First-principles data

r2SCAN+rVV10 run on CoSc6Te5 [C2/m, monoclinic] finished: sizes of spin moments (with spin-orbit coupling, Co) = 0.34 μB
r2SCAN+rVV10 run on KMnPu2Se4 [Cmcm, orthorhombic] finished: sizes of spin moments (with spin-orbit coupling, Mn) = 4.05 μB, sizes of spin moments (with spin-orbit coupling, Pu) = 4.78 μB, net spin moment (with spin-orbit coupling) = 5.69 μB per formula unit
r²SCAN run on P5UY4 [Immm, orthorhombic] finished: sizes of spin moments (with spin-orbit coupling, U) = 1.97 μB
r2SCAN+U run on NaLi3CoTeO6 [C2] finished: sizes of spin moments (with spin-orbit coupling, Co) = 2.60 μB